Calculated properties

rhodium–lanthanum neutral-atom pair in isolation, lowest-lying state found, measured from the free-atom dissociation limit by scalar-relativistic CCSD(T) (remark: not checked against measurements) → two-body interaction energy at 1.3 Å separation 55.29 eV, two-body interaction energy at 1.4 Å separation 31.42 eV
titanium–technetium neutral-atom pair in isolation, lowest-lying state found, measured from the free-atom dissociation limit by scalar-relativistic LDA (remark: not checked against measurements) → two-body interaction energy at 0.6 Å separation 903.7 eV, two-body interaction energy at 0.7 Å separation 517.0 eV, two-body interaction energy at 0.8 Å separation 289.1 eV, two-body interaction energy at 0.9 Å separation 163.4 eV, two-body interaction energy at 1 Å separation 92.83 eV, two-body interaction energy at 1.1 Å separation 51.50 eV
an isolated pair of neutral H and Te atoms, lowest electronic state found, relative to the separate atoms by scalar-relativistic r2SCAN (remark: not checked against measurements) → two-body interaction energy at 0.25 Å separation 687.8 eV, two-body interaction energy at 0.3 Å separation 463.7 eV, two-body interaction energy at 0.35 Å separation 320.7 eV, two-body interaction energy at 0.4 Å separation 227.6 eV, two-body interaction energy at 0.45 Å separation 165.9 eV, two-body interaction energy at 0.5 Å separation 124.0 eV
an isolated pair of neutral Si and In atoms, lowest electronic state found, relative to the separate atoms by scalar-relativistic PBE0 (remark: not checked against measurements) → two-body interaction energy at 0.25 Å separation 7417.5 eV, two-body interaction energy at 0.3 Å separation 4930.9 eV, two-body interaction energy at 0.35 Å separation 3432.6 eV, two-body interaction energy at 0.4 Å separation 2417.5 eV, two-body interaction energy at 0.45 Å separation 1737.9 eV, two-body interaction energy at 0.5 Å separation 1280.8 eV
molybdenum–rhodium neutral-atom pair in isolation, lowest-lying state found, measured from the free-atom dissociation limit by scalar-relativistic Hartree-Fock (remark: not checked against measurements) → two-body interaction energy at 0.7 Å separation 922.5 eV, two-body interaction energy at 0.8 Å separation 540.3 eV, two-body interaction energy at 0.9 Å separation 316.5 eV, two-body interaction energy at 1 Å separation 189.3 eV, two-body interaction energy at 1.1 Å separation 115.4 eV, two-body interaction energy at 1.2 Å separation 70.88 eV
silver–osmium neutral-atom pair in isolation, lowest-lying state found, measured from the free-atom dissociation limit by scalar-relativistic LDA (remark: not checked against measurements) → two-body interaction energy at 0.4 Å separation 7953.5 eV, two-body interaction energy at 0.45 Å separation 5498.3 eV, two-body interaction energy at 0.5 Å separation 3903.6 eV, two-body interaction energy at 0.6 Å separation 2121.1 eV, two-body interaction energy at 0.7 Å separation 1212.6 eV, two-body interaction energy at 0.8 Å separation 704.8 eV
titanium–niobium neutral-atom pair in isolation, lowest-lying state found, measured from the free-atom dissociation limit by scalar-relativistic LDA (remark: not checked against measurements) → two-body interaction energy at 0.6 Å separation 871.2 eV, two-body interaction energy at 0.7 Å separation 514.1 eV, two-body interaction energy at 0.8 Å separation 297.5 eV, two-body interaction energy at 0.9 Å separation 173.7 eV, two-body interaction energy at 1 Å separation 104.0 eV, two-body interaction energy at 1.1 Å separation 61.15 eV
krypton–barium neutral-atom pair in isolation, lowest-lying state found, measured from the free-atom dissociation limit by scalar-relativistic ωB97M-V (remark: not checked against measurements) → two-body interaction energy at 1.4 Å separation 67.57 eV, two-body interaction energy at 1.5 Å separation 49.37 eV, two-body interaction energy at 1.6 Å separation 35.62 eV, two-body interaction energy at 1.8 Å separation 18.77 eV, two-body interaction energy at 2 Å separation 9.949 eV, two-body interaction energy at 2.2 Å separation 5.237 eV